Calculated properties

compound	case	theory	remark	result
the reaction AlH2(CH3)* → AlH2* + CH3* on Al/Cu-terminated θ-CuAl2(101)	-	harmonic transition-state theory on RPBE//rev-vdW-DF2	-	log10 of the forward rate constant in s⁻¹ at 200 °C 4.9; log10 of the forward rate constant in s⁻¹ at 300 °C 6.3; log10 of the forward rate constant in s⁻¹ at 400 °C 7.2; common logarithm of the rate constant of the back reaction in s⁻¹ per site, at 300 °C and unit coverages 8.5; log₁₀ of the surface reaction probability per collision from the gas phase at 300 °C -1.5
AlH(CH3)2* → Al(CH3)2* + H* on the Al-terminated NiAl(100) surface	-	harmonic transition-state theory on r²SCAN+rVV10//rev-vdW-DF2	the same calculation in rev-vdW-DF2 missed its lab check on barriers	log10 of the forward rate constant in s⁻¹ at 200 °C 8.3; log10 of the forward rate constant in s⁻¹ at 300 °C 9.2; log10 of the forward rate constant in s⁻¹ at 400 °C 9.9; common logarithm of the rate constant of the back reaction in s⁻¹ per site, at 300 °C and unit coverages 8.2; log₁₀ of the surface reaction probability per collision from the gas phase at 300 °C 0.0
the reaction SiF* → F* + Si* on Co/Si-terminated CoSi2(110)	-	harmonic transition-state theory on r²SCAN+rVV10//rev-vdW-DF2	the same calculation in rev-vdW-DF2 missed its lab check on barriers	log10 of the forward rate constant in s⁻¹ at 200 °C -6.1; log10 of the forward rate constant in s⁻¹ at 300 °C -2.8; log10 of the forward rate constant in s⁻¹ at 400 °C -0.4; common logarithm of the rate constant of the back reaction in s⁻¹ per site, at 300 °C and unit coverages 3.2
the reaction AlH(CH3)2Cl* + RuCl3* → Al(CH3)2Cl* + RuHCl3* on Al/Ru-terminated RuAl(110)	-	harmonic transition-state theory on RPBE//rev-vdW-DF2	an earlier saddle may be higher	log10(kf/s⁻¹) at 200 °C, per site at unit coverages 11.5; log10(kf/s⁻¹) at 300 °C, per site at unit coverages 11.4; log10(kf/s⁻¹) at 400 °C, per site at unit coverages 11.4; common logarithm of the rate constant of the back reaction in s⁻¹ per site, at 300 °C and unit coverages 4.1
reaction Ti(CH3CH(CH3)O)2* + H* → Ti(CH3CH(CH3)O)* + CH3CH(CH3)OH* on Si/Ti-terminated C54-TiSi2(131) (axes a < b < c)	-	harmonic transition-state theory on r²SCAN+rVV10//rev-vdW-DF2	the same calculation in rev-vdW-DF2 missed its lab check on barriers; no saddle was found on the path	log10(kf/s⁻¹) at 200 °C, per site at unit coverages -10.5; log10(kf/s⁻¹) at 300 °C, per site at unit coverages -6.2; log10(kf/s⁻¹) at 400 °C, per site at unit coverages -3.1; common logarithm of the rate constant of the back reaction in s⁻¹ per site, at 300 °C and unit coverages 9.7
reaction AlH2(hfac)* → AlH2* + hfac* on Al/Cu-terminated η2-CuAl(001) (axes b < c < a)	hfac: hexafluoroacetylacetonate	harmonic transition-state theory on RPBE//rev-vdW-DF2	only an estimate, as no saddle converged	log10 of the forward rate constant in s⁻¹ at 200 °C 1.1; log10 of the forward rate constant in s⁻¹ at 300 °C 3.2; log10 of the forward rate constant in s⁻¹ at 400 °C 4.7; common logarithm of the rate constant of the back reaction in s⁻¹ per site, at 300 °C and unit coverages 8.0; log₁₀ of the surface reaction probability per collision from the gas phase at 300 °C -2.1
elementary step WO2Cl2* → WOCl2* + O* on the Si termination of tetragonal WSi2(112) at 7.2 nm⁻² H precoverage	cell cross-section 1.24 nm^2	harmonic transition-state theory on optB88-vdW//rev-vdW-DF2	the same calculation in rev-vdW-DF2 missed its lab check on clean surfaces' barriers; the layer rearranges into a higher form than its reference, and a lower one may exist; may be too fast, as any rise to the separated fragments isn't counted	log10 of the forward rate constant in s⁻¹ at 200 °C 3.0; log10 of the forward rate constant in s⁻¹ at 300 °C 4.7; log10 of the forward rate constant in s⁻¹ at 400 °C 5.8
transfer of one fluorine atom from RhF6* to the surface, leaving RhF5*, on Al/Rh-terminated RhAl(110) with Rh preadsorbed at an areal density of 15.8 nm⁻²	cell cross-section 1.01 nm^2	harmonic transition-state theory on RPBE//rev-vdW-DF2	the surface itself rearranges; the program warned about an electronic state; may be too fast, as any rise to the separated fragments isn't counted	log10 of the forward rate constant in s⁻¹ at 200 °C 5.6; log10 of the forward rate constant in s⁻¹ at 300 °C 6.8; log10 of the forward rate constant in s⁻¹ at 400 °C 7.7